Computed values

With PBEsol, we obtain for In3AsSb2 [P-3m1] a lattice parameter a of 4.122 Å, a unit-cell edge length c of 10.54 Å, a calculated density of 7.097 g/cm^3, an avg. NN distance rNN of 2.916 Å and a shortest interatomic distance of 2.840 Å.
With PBE, we obtain for Al-site Ge (site 2 of 4) in Al4GaYN6 [Cm] (1 out of 8) a lattice parameter a of 17.16 Å, a length of lattice vector b of 3.272 Å, a unit-cell edge length c of 5.219 Å, an avg. dopant–NN distance (4 neighbors) of 2.085 Å and a relative change in volume per atom of 2.228 %.
With PBEsol, we obtain for Pb2SeTe [Pmc2_1] a lattice parameter a of 4.336 Å, a length of lattice vector b of 7.529 Å, a unit-cell edge length c of 7.833 Å, a calculated density of 8.064 g/cm^3, an avg. NN distance rNN of 2.996 Å and a shortest interatomic distance of 2.943 Å.
With PBEsol, we obtain for SiSn [R3m] a lattice parameter a of 4.222 Å and a unit-cell edge length c of 52.12 Å.